DFT results

With PBEsol ΔSCF on r²SCAN+rVV10 geometries, we obtain for a surface Ir atom (bonded to 9 Ir, and to Ru of the adsorbate; 0.1 Å above the adsorbate-free surface's top heavy atom) beside the adsorbed product of the step RuO4 → RuO3* + O* on bare Ir(111) surface (surface coverage 0.98 nm⁻²) (remark: its lab check passed, but had no case like this; the product may have lower forms) an Ir 4f7/2 BE (vs. EF, one-point calibration to experiment) of 60.56 eV and an Ir 4f7/2 binding energy shift relative to the substrate peak of -0.25 eV.